{"compound": "SrRhZn", "space_group": "P4/nmm", "method": "HSE06", "calculated band gap [eV]": 0.00}
{"compound": "NbCuAl", "space_group": "P4/nmm", "method": "PBEsol", "V/N [Å³ per atom]": 15.1}
{"compound": "NbIrRhPt", "space_group": "Pmmm", "method": "PBEsol+SOC", "remark": "doubtful: it includes the strain energy of another functional's geometry", "ΔHf [eV per atom]": -0.60}
{"compound": "Co7Al2", "space_group": "P-3m1", "method": "PBEsol", "net magnetization [μB/atom]": 1.07}